Simulation summary

## Mg2Pd5Al (Pbam), Pb substituting for Mg, 1 in 8
HLE17 results
electronic DOS in a window of about ±0.4 eV centered on the Fermi energy: 0.260 states/eV per atom

## Mn2CoAl (F-43m, no. 216), Re replacing Co, 1 in 8
PBEsol results
remark: doubtful
substitution energy: 1.2 eV